First-principles data

PET-OMat-S (machine-learned potential) run on SrCu2P (space group I-4m2, No. 119) finished: G_VRH = 31.55 GPa, Young's modulus (Voigt–Reuss–Hill average) = 81.23 GPa, elastic stiffness coefficient c11 = 131.3 GPa, elastic stiffness coefficient c12 = 34.35 GPa, elastic stiffness coefficient c13 = 31.10 GPa, elastic stiffness coefficient c33 = 118.3 GPa
vdW-DF-C09 run on ScTiCo2 (space group I4/mmm, No. 139) finished: calculated band gap Eg = 0.0 eV